DFT results

crystal	space group	case	method	net magnetic moment μ [μB/atom]
orthorhombic C1 Co1 Cr1 Fe1 Y1	Pmmm, #47	-3% biaxial strain in the (001) plane	HISS	1.04